Q: What does r2SCAN give for a (100)-oriented tetragonal intermetallic Ta₂PtBe₂ surface (space group P4/mbm)?
A: The surface energy γ is 3.27 J/m^2.

Q: What does HSEsol give for hexagonal perovskite Ba₅Nb₄O₁₅?
A: The high-frequency relative permittivity is 4.45, the wavenumber of the lowest optical phonon at the Γ point is 69 1/cm and the ω_max(Γ) with LO–TO splitting is 889 1/cm.